DFT results

rev-vdW-DF2 run on reaction Al(CH3CH(CH2)CH3)(dmap)* → Al(CH3CH(CH2)CH3)* + dmap* on Al-terminated Ni2Al3(10-11), dmap: 1-dimethylamino-2-propoxide (remark: DFT didn't follow the whole path) finished: d_TS(Al-O), breaking bond = 3.31 Å, rigid-slab imaginary frequency at the first-order saddle point, given as a positive number = 180 cm-1, zero-point energy correction to the forward activation energy = -0.04 eV